Simulation summary

Within hybrid DFT (HSE06), C on O's site next to Y on Zr's site in monoclinic ZrO2 (space group P21/c) (charge +2, spin 1/2, on the O site with 3 Zr at a mean 2.09 Å, about C1 symmetry, nucleus: Zr with 6 O at 2.04 to 2.32 Å and 1 C at 2.54 Å, 2.54 Å from the atom with the most spin) is found to have an atomic spin population (Voronoi partitioning) of 0.060 electrons, a site-projected net spin of s character (PAW sphere) of 0.010 electrons, a p-projected spin magnetization within the atom's PAW sphere of 0.004 electrons, a d-orbital spin population in the atom's PAW sphere of 0.035 electrons and a f-orbital spin population in the atom's PAW sphere of 0.001 electrons.
The reaction Ga(CH3)2* → GaCH3* + CH3* (decomposition of an adsorbed fragment; the group's CH3 moves to a surface Ge atom that is three or more bonds from its site, and its Ga atom bonds to a surface Ge atom that is two bonds from its site) at the two atoms of one dimer (Ge-Ga(CH3)2 and Ge-CH3) on otherwise bare Ge(001)-(2×1) (A = 2.56 nm² per surface cell) was studied in transition-state theory on r2SCAN+rVV10 (remark: this method missed its lab check on barriers; may be too high, as neighbouring dimers tilt alike at a saddle), where its log10 of the rate constant in s⁻¹ at 300 °C equals 7.9, its log10 of the rate constant in s⁻¹ at 400 °C equals 8.5 and its log10 of the rate constant in s⁻¹ at 500 °C equals 9.0.
Within ωB97M-V//ωB97X-D3(BJ), the gas-phase reaction Mo(MeCp)(CO)(NO) + Si(OH)3(Si(OH)3) → Mo(Si(OH)3)2(MeCp)(CO)(NO) (second reactant: a molecular model of an oxygen vacancy, which is an Si-Si bond; surface modeled: silica) (remark: not checked against measurements) is found to have a ΔrH(298 K) of -209.5 kJ/mol, a ΔG of reaction at 100 °C and 1 bar of -121.9 kJ/mol, a ΔG of reaction at 200 °C and 1 bar of -98.4 kJ/mol, a ΔG of reaction at 300 °C and 1 bar of -75.0 kJ/mol and a ΔG of reaction at 400 °C and 1 bar of -51.7 kJ/mol.
gaseous GaH3(NH3) (name: amminetrihydridogallium) was studied in binary-encounter-Bethe (BEB) theory on G0W0 levels//ωB97X-D3(BJ) (remark: not checked against measurements), where its electron energy at the peak of the ionisation cross section equals 72 eV.
V-doped 4H-SiC (P6₃mc, 1.3×10²¹ cm⁻³, 2.78% of C sites substituted) (periodic dopant array (neutral), hexagonal site, first shell 4 Si, lattice not relaxed for doping (undoped r2SCAN), Cs point group at the site, without SOC) was studied in LAK on r2SCAN geometries (remark: not checked against measurements; another form is close in energy, and other methods may prefer it), where its ΔEV on doping (host-core aligned) equals -0.122 eV, its VBM spectral weight equals 82 %, its projection of the VBM state onto V equals 0.8 %, its VBM exchange splitting ΔEex (minority − majority) equals 0.009 eV, its conduction-band shift ΔEc relative to the undoped crystal, aligned at the host cores equals -0.103 eV and its Bloch character retained by the conduction band edge equals 81 %.
Within r2SCAN-D4/SMD//B3LYP-D4, the reaction in which peracetic acid oxidizes the Si–Ge bond of the SiGe model cluster SiF₃–Ge(SiH₃)₃ in water (alternative path (not the lowest found) via multi-step oxidation, 3 extra explicit waters, 1 M etchant) (remark: this method missed its lab check; ωB97M-V's barriers for Ge and SiGe are far above those from measured etch rates) is found to have a Gibbs free energy barrier at 25 °C (largest rise from the reactants or any preceding minimum) of 25.4 kJ/mol.
S-doped GaP (F-43m, 6.25% of P sites substituted, 1.5×10²¹ cm⁻³) (periodically doped with neutral impurities, r2SCAN cell parameters from before doping, excluding SOC) was studied in TASK on r2SCAN geometries (remark: not checked against measurements), where its free electrons per dopant equals 1.
Within rev-vdW-DF2, the band of the antisymmetric deformation of CH3 bonded to N (mixed with the antisymmetric deformation of CH3 bonded to Si; the lower in wavenumber of 2 such; 2 modes per cell) at the reacting site after the step SiMe3(NMe2) → SiMe3* + NMe2* on Ag(111) (clean) (in-plane cell area of 1.2 nm²) (remark: not checked against measurements; the product may have lower forms) is found to have an infrared band strength per cell for out-of-plane polarisation of 0.8 km/mol.
AlH2(N(CH3)2) adsorbed on Al/Cu-terminated η2-CuAl(001) (axes b < c < a) was studied in detailed balance with unit sticking on rev-vdW-DF2 (remark: this method missed its lab check on binding energies), where its lg(k_des/s⁻¹) at T = 200 °C equals -8.4, its lg(k_des/s⁻¹) at T = 300 °C equals -3.8 and its lg(k_des/s⁻¹) at T = 400 °C equals -0.5.
A pair made of a Sn substitutional on Hf and Li in an interstitial position in baddeleyite-type HfO₂ (total magnetic moment 1 μB for q = 0 and 0 μB for q = -1, metastable configuration at q = 0) was studied in HISS (remark: one charge is never the lowest (negative U); such values missed their lab check), where its vertical luminescence energy for conduction-band electron capture, initial defect charge 0 equals 0.62 eV and its optical ionization energy (vertical) for electron detrapping from charge -1 equals 3.16 eV.
A pair made of a Cl substitutional on O and a Zn substitutional on Ga in monoclinic Ga₂O₃ (charge +1, spin 1/2, on the Ga site with 4 O at a mean 1.84 Å and the O site with 3 Ga at a mean 1.91 Å, about C1 symmetry, nucleus: Ga with 4 O at 1.82 to 1.88 Å, 3.12 Å from the atom with the most spin) was studied in r2SCAN on HSE06 geometries (remark: the isotropic part lacks core polarization; in a test radical the isotropic part was over 25% off the all-electron value), where its isotropic hyperfine parameter a(⁶⁹Ga) equals -37.2 MHz and its anisotropic part (A∥ − a_iso)/2 of the ⁶⁹Ga hyperfine interaction equals 0.90 MHz.
Within r2SCAN+rVV10, the reaction P-O + CH3OH → P-OCH3 + H-O of one molecule with one P-O bond in amorphous phosphosilicate with a 1:8 phosphorus-to-silicon atom ratio (represented by Si₃₂P₄O₇₄) (one 1.58 Å bond taken as typical, in a 132° P–O–P linkage with 4 O on the attacked P and 2 P on the leaving-group O, reactant state with the molecule nearby) (remark: the glass is a bond-switching model) is found to have an interatomic distance from the attacked P center to the leaving-group O of 1.58 Å, a separation between the P under attack and the incoming molecule's O of 3.62 Å, an O–H distance (O from the molecule, H the transferred atom) of 0.98 Å and a distance between the leaving-group oxygen and the transferring hydrogen of 3.43 Å.